Calculated properties

With PBE+U, we obtain for V$_2$NiMg$_2$O$_8$ (space group Cmce) a lattice constant a of 6.075 angstrom, a unit-cell parameter b of 11.61 angstrom and a lattice parameter c of 8.378 angstrom.

With DFT (PBEsol), we obtain for CoFe$_3$B$_2$ (space group Fmm2) an electronic density of states near the Fermi level (within about 0.2 eV) of 0.718 states/eV per atom, a spin polarization near the Fermi level of -4.44 % and a largest local magnetic moment (spin contribution) of 1.816 Bohr magnetons.